RPBE//rev-vdW-DF2 predicts that the reaction Rh(C2H4)2(Cp)* → Rh(C2H4)(Cp)* + C2H4* on Rh(111) precovered with 5.7 NH per nm² (1.57 nm² cell) (remark: the reactant is unbound in this method, so this means little) has an E$_{a}$ from the adsorbed reactant of 1.53 eV.

harmonic transition-state theory on rev-vdW-DF2 predicts that the reaction Ti(CH3NCH2)(N(CH3)2)* → Ti(N(CH3)2)* + CH3NCH2* on Si-terminated C49-TiSi2(021) (axes a < c < b) (remark: this method missed its lab check on barriers) has a log₁₀ of the forward rate constant k$_{f}$ (s⁻¹) at 200 °C of 4.0, a log₁₀ of the forward rate constant k$_{f}$ (s⁻¹) at 300 °C of 5.7, a log₁₀ of the forward rate constant k$_{f}$ (s⁻¹) at 400 °C of 6.9 and a base-10 logarithm of the per-site reverse rate constant in s⁻¹ at 300 °C and unit coverages of 5.5.

r2SCAN+rVV10 predicts that an isolated slab with 16 metal-atom layers built from bulk ferroelectric Pca21 Hf$_{0.5}$Zr$_{0.5}$O$_{2}$ in the (101) orientation (P ∥ c, alternating Hf/Zr planes, unpassivated) (remark: not checked against measurements; it may have no barrier to the lower form; only metastable) has an avg. O bond length (O CN = 2, positive polar face) of 2.00 Å, an avg. Bader charge of O (CN = 2, +P surface) of -1.25 e, an avg. O bond length (O CN = 3, positive polar face) of 2.14 Å and an avg. Bader charge of O (CN = 3, +P surface) of -1.32 e.

r2SCAN+rVV10 predicts that a 5-atom Ni cluster on monolayer MoS2 (lowest form found, unreacted with the surface) (remark: this method missed its lab check) has an average adatom–adatom binding energy per atom of the cluster, isolated-adatom reference (positive = attractive) of 0.12 eV, a binding energy of one atom to the rest of the adsorbed cluster, relative to an isolated adatom (positive if bound) of 0.22 eV, an excess energy per atom relative to the bulk metal of 1.45 eV, a cohesive energy per atom of the adsorbed cluster, including its bonding to the surface, vs. free atoms (positive = bound) of 3.39 eV and a fragmentation energy, N → 3 + 2 atoms, both fragments adsorbed of 0.29 eV.

PBE0-D3(BJ)//ωB97X-D3(BJ) gives the gas-phase oxidative addition RhCp + SiH2Cl2 → Rh(SiH2Cl)CpCl (remark: the same calculation in ωB97M-V missed its lab check on activation energies) an enthalpy of the singlet transition state for step 2 of 2 relative to the separated reactants at 298 K of -127.2 kJ/mol.

r²SCAN predicts that an O atom (bonded to 1 In, 1 Ga and 1 Zn; 3.66 Å from the defect) at interstitial H (charge -1; as H on metal; nearest metals In at 1.8 Å, Ga at 2.7 Å, Zn at 2.9 Å, Ga at 2.9 Å and In at 2.9 Å) in amorphous InGaZnO4 (cooled at 3 K/ps) (remark: not checked against measurements; a learned potential made the glass; usually not the lowest form at this charge; includes a lasting rearrangement of the glass; without the cell's charged background, about 0.2 eV higher per unit of positive charge; with the core hole its sign may differ) has an initial-state O 1s core-level binding energy shift relative to the O average in the defect-free film of -0.13 eV and an initial-state O 1s core-level binding energy shift relative to the same atom in the defect-free structure of -0.19 eV.

RPBE on r2SCAN geometries predicts that vacancy-assisted Cu migration in ditantalum carbide [P-3m1] (at a Ta lattice site with a paired Ta vacancy, rich limits bounded by the pure elements or by spontaneously forming vacancies, no competing compounds included) (remark: the same calculation in r2SCAN missed its lab check; diffusion in real samples may be far faster) has a Ta-rich activation energy for diffusion via equilibrium vacancies of 7.37 eV and a C-rich activation energy for diffusion via equilibrium vacancies of 6.38 eV.

r2SCAN+rVV10 predicts that the reaction Si-O + HCl → Si-Cl + H-O of one molecule with one Si-O bond in non-crystalline SiO$_{2}$ with 1 mol of OH per 6 mol of Si (simulation cell Si$_{36}$O$_{75}$H$_{6}$) (at one 1.61 Å bond picked for a low product, with the attacked Si bonded to 4 O, and the leaving O to 2 Si at an angle of 141° to the bond, in the product) (remark: the glass is a bond-switching model) has a Bader charge on Si at the site of attack of 3.20 e, a Bader charge of the leaving oxygen of -1.49 e, a q$_{Bader}$(Cl of the molecule) of -0.76 e and an atoms-in-molecules (AIM) net charge of the transferred hydrogen of 0.67 e.

B2GP-PLYP-D3(BJ)//ωB97X-D3(BJ) predicts that the ionizing collision of an electron with a free HfH molecule yielding Hf + H⁺ + 2e (remark: not checked against measurements; an atom's spin-orbit lowering may be too small) has an E$_{th}$ (thermochemical, 0 K) of 16.23 eV.

LAK ΔSCF on r2SCAN geometries predicts that an O atom (neighbours Ga at 1.81 Å (which has 5 O), In at 2.06 Å (5 O), In at 2.10 Å (5 O); 2.47 Å from the defect) at interstitial H (charge -1; as H on metal; nearest metals Ga at 1.7 Å, In at 2.0 Å, Ga at 3.3 Å, In at 3.3 Å and In at 3.4 Å) in amorphous ternary oxide containing indium and gallium in a mole ratio of 1 to 1 (remark: not checked against measurements; a learned potential made the glass; usually not the lowest form at this charge; without the cell's charged background, about 0.2 eV higher per unit of positive charge) has an O 1s core-level shift (CLS) from the mean O binding energy in the pristine film of -0.70 eV.

r2SCAN-D4//ωB97X-D3(BJ) predicts that the gas-phase ion-pair formation e⁻ + MoCpMe(CO) → MoCp(CO)⁺ + CH3⁻ + e⁻ (remark: not checked against measurements; a ground state's spin is unsure) has an E$_{th}$ (thermochemical, 0 K) of 8.96 eV.

PBEsol on r2SCAN geometries gives the recoil ejection of F from the surface of initially clean W(110) surface with F at a coverage of 7.1 × 10¹⁴ cm⁻² (fluorine at the very top of the slab, attached through 2 F–W bonds, recoiling perpendicularly outward, 0 K, 0.85 nm² cell) (remark: the same calculation in r2SCAN missed its lab check on differences between elements' cohesive energies) an energy cost of removing a neutral fluorine atom with all atomic positions fixed of 5.63 eV.